NaAlS2 (I-42d) by r²SCAN (remark: without LO-TO splitting) → highest-frequency Γ mode without LO–TO splitting 451 cm⁻¹